amorphous SiO2 with 2.1 OSiMe3 and 2.1 OH per nm², one impact of a neutral 25 eV Ar atom, incident along the normal, aimed at a point 0.1 Å from the highest Si atom, on a line that passes 1.55 Å from H 1.8 Å above the top and 1.67 Å from H 1.9 Å above the top, slab at 0 K, depths below the host's highest atom, negative above it by r2SCAN molecular dynamics (remark: one trajectory, not a mean; a learned potential made the glass) → distance from the projectile to its nearest atom (at 1.2 fs) 2.96 Å, distance from the projectile to its nearest atom (at 7.1 fs) 2.44 Å, distance from the projectile to its nearest atom (at 13 fs) 2.04 Å, distance from the projectile to its nearest atom (at 19 fs) 1.96 Å, distance from the projectile to its nearest atom (at 26.7 fs) 1.76 Å, distance from the projectile to its nearest atom (at 31.1 fs) 1.57 Å
rearranged amorphous Si$_3$N$_4$ with NH$_2$ and NH groups, one impact of a neutral 5 eV O atom, incident along the normal, on a line that passes 1.12 Å from N 4.2 Å below the top and 0.41 Å from Si 5.2 Å below the top, slab at 0 K, depths below the host's highest atom, negative above it by r2SCAN molecular dynamics (remark: one trajectory, not a mean; a learned potential made the glass) → distance from the projectile to its nearest atom (at 48.8 fs) 1.78 Å, distance from the projectile to its nearest atom (at 56.3 fs) 1.32 Å, distance from the projectile to its nearest atom (at 63.2 fs) 1.40 Å, distance from the projectile to its nearest atom (at 67.4 fs) 1.51 Å, distance from the projectile to its nearest atom (at 121.4 fs) 1.79 Å, distance from the projectile to its nearest atom (at 193.4 fs) 1.48 Å